First-principles data

self-standing CeO2(100) film of 6 cationic layers derived from the bulk Fm-3m fluorite structure, 1 O per face in a 29 Å² surface unit cell, each replaced with 2 Cl by one-shot HSE06 on r2SCAN+rVV10 orbitals and geometries (remark: not checked against measurements) -> surface energy (mean of both faces, relative to the crystal and free HCl and H2O at 0 K) 0.50 J/m2, energy relative to the bulk cubic (fluorite, Fm-3m) phase and free HCl and H2O at 0 K 153.2 meV per cation, energy change from the bare film (per O replaced by 2 Cl, taking up HCl and giving off H2O, negative if favorable) -1.856 eV, change in ionisation energy from the bare film (from the bulk band edge, mean of both faces) 1.45 eV
a free-standing (100) film of 6 cation layers cut from non-polar orthorhombic (Pbcn) Hf0.5Zr0.5O2, indexed on a 4.9 × 5.7 × 5.2 Å cell, Hf and Zr in alternate planes, with 1 HF taken up on each face per 30 Å² cell by PBEsol on r2SCAN+rVV10 geometries (remark: not checked against measurements) -> surface energy (mean of both faces, relative to the crystal and free HF at 0 K) 0.57 J/m2, energy relative to the bulk monoclinic (P21/c) phase and free HF at 0 K 321.6 meV per cation, energy of the crystal that it was cut from relative to the bulk monoclinic (P21/c) phase 146.2 meV per cation
free-standing rutile (P42/mnm) GeO2(110) slab with 4 cation layers, 2×1 cell, 1 × (O → 2 Cl) on each face, 36 Å² cell by r2SCAN on r2SCAN+rVV10 geometries (remark: not checked against measurements) -> surface energy (mean of both faces, relative to the crystal and free HCl and H2O at 0 K) 0.68 J/m2, energy relative to the bulk rutile (P42/mnm) phase and free HCl and H2O at 0 K 190.2 meV per cation, energy change from the bare film (per O replaced by 2 Cl, taking up HCl and giving off H2O, negative if favorable) -1.065 eV, magnitude of the difference between its faces' vacuum levels 0.00 eV
free-standing rutile (P42/mnm) SnO2(110) slab with 4 cation layers, 2×1 cell, 1 × (O → 2 Cl) on each face, 43 Å² cell by r2SCAN+rVV10 (remark: not checked against measurements) -> surface energy (mean of both faces, relative to the crystal and free HCl and H2O at 0 K) 0.63 J/m2, energy relative to the bulk rutile (P42/mnm) phase and free HCl and H2O at 0 K 212.2 meV per cation, energy change from the bare film (per O replaced by 2 Cl, taking up HCl and giving off H2O, negative if favorable) -2.369 eV, magnitude of the difference between its faces' vacuum levels 0.00 eV, change in ionisation energy from the bare film (from the bulk band edge, mean of both faces) 0.35 eV
cubic TiN (113) (Fm-3m), unreconstructed stepped surface off Ti-terminated (111), next-to-lowest-energy edge termination in PBEsol with chemical potentials midway between the pure-element limits, lowest-CN atom Ti with 3 neighbours, 0.33 extra N atoms per step period beyond the bulk and terrace stoichiometry by RPBE on rescaled PBEsol geometries (remark: not checked against measurements) -> surface energy (chemical potentials midway between the pure elements' limits) 2.28 J/m2
W (Im-3m), (100) surface, unreconstructed by RPBE on rescaled PBEsol geometries (remark: not checked against measurements) -> surface energy 3.84 J/m2; vs observed: W (bcc, Im-3m): mean surface energy 2.8 J/m²
MoSi2, (3 3 -2) face, unreconstructed (110)-vicinal surface, C11b structure, PBEsol ground-state step termination at mid-range chemical potentials, 5-fold coordinated Si as least coordinated atom, Δn(Si) = +1 per period by RPBE on rescaled PBEsol geometries (remark: not checked against measurements) -> surface energy (chemical potentials midway between the pure elements' limits) 2.03 J/m2
cubic Ni (132) (Fm-3m), unreconstructed (111) vicinal by LDA on rescaled PBEsol geometries (remark: not checked against measurements) -> surface energy 2.99 J/m2; vs observed: Ni (Fm-3m): mean surface energy 1.86 J/m²
free-standing (11-20) film of 8 cation layers cut from hexagonal (P-3m1) La2O3, HF adsorbed on both surfaces at 2 per 41 Å² each, indexed to lattice parameters 3.9, 3.9 and 6.1 Å by r2SCAN+rVV10 (remark: not checked against measurements) -> surface energy (mean of both faces, relative to the crystal and free HF at 0 K) -0.74 J/m2, energy relative to the bulk hexagonal (P-3m1) phase and free HF at 0 K -239.4 meV per cation, energy change from the bare film (per HF taken up, negative if favorable) -2.655 eV
Pbcn HfO2 (100) slab in vacuum (6 cation layers), indexed using lattice parameters 4.9, 5.7 and 5.2 Å, applied biaxial strain of -1.5%, nothing adsorbed by r2SCAN on r2SCAN+rVV10 geometries (remark: not checked against measurements; it may have no barrier to the lower form; only metastable) -> surface energy (mean of both faces, relative to the equally strained crystal) 2.25 J/m2, energy relative to the bulk monoclinic (P21/c) phase without strain 781.2 meV per cation, magnitude of the difference between its faces' vacuum levels 0.00 eV
Co (Fm-3m), (553) surface, unreconstructed, vicinal to (111) by r2SCAN+rVV10 on rescaled PBEsol geometries (remark: not checked against measurements) -> surface energy 2.93 J/m2; vs observed: Co (Fm-3m): mean surface energy 1.95 J/m² (solid-vapour, near melting point)
a free-standing (110) film of 10 cation layers cut from rock salt (Fm-3m) GaN, 2×2 cell, with 5 H2O taken up on each face per 50 Å² cell by r2SCAN+rVV10 (remark: this method missed its lab check) -> surface energy (mean of both faces, relative to the crystal and free H2O at 0 K) -2.36 J/m2
a free-standing (001) film of 10 cation layers cut from rutile (P42/mnm) TiO2, 2×2 cell, with 2 × (O replaced by 2 Cl) on each face per 84 Å² cell by LDA on r2SCAN+rVV10 geometries (remark: not checked against measurements) -> surface energy (mean of both faces, relative to the crystal and free HCl and H2O at 0 K) 0.90 J/m2, energy change from the bare film (per O replaced by 2 Cl, taking up HCl and giving off H2O, negative if favorable) -1.808 eV, magnitude of the difference between its faces' vacuum levels 0.01 eV
free-standing (100) film of 6 cation layers cut from body-centred tetragonal (P42/mnm) ZnO, indices based on a 5.5 × 5.5 × 3.3 Å unit cell, 2×1 supercell, coverage of 2 H2O per 36 Å² on each side by one-shot HSE06 on r2SCAN+rVV10 orbitals and geometries (remark: the same calculation in r2SCAN+rVV10 missed its lab check) -> surface energy (mean of both faces, relative to the crystal and free H2O at 0 K) -0.13 J/m2, energy change from the bare film (per H2O taken up, negative if favorable) -0.892 eV
cubic Pt (331) (Fm-3m), unreconstructed (111) vicinal by LDA on rescaled PBEsol geometries (remark: not checked against measurements) -> surface energy 2.28 J/m2; vs observed: Pt (Fm-3m): mean surface energy 2.28 J/m² (polycrystal)
a free-standing (101) film of 8 cation layers cut from monoclinic (P21/c) ZrO2, with 2 H2O taken up on each face per 42 Å² cell by r2SCAN+rVV10 (remark: this method missed its lab check) -> surface energy (mean of both faces, relative to the crystal and free H2O at 0 K) 0.43 J/m2, energy change from the bare film (per H2O taken up, negative if favorable) -1.943 eV
a free-standing (001) film of 3 cation layers cut from θ (C2/m) Al2O3, indexed on a 11.8 × 2.9 × 5.6 Å cell, bare by one-shot HSE06 on r2SCAN+rVV10 orbitals and geometries (remark: not checked against measurements; it may have no barrier to the lower form; only metastable) -> surface energy (mean of both faces) 1.92 J/m2, energy relative to the bulk α (corundum, R-3c) phase 726.8 meV per cation
C2/m β-Ga2O3 as a free-standing (-201) film of 4 cation layers, indexed with a = 12.2 Å, b = 3.0 Å, c = 5.8 Å, no adsorbates by r2SCAN+rVV10 (remark: not checked against measurements) -> surface energy (mean of both faces) 1.31 J/m2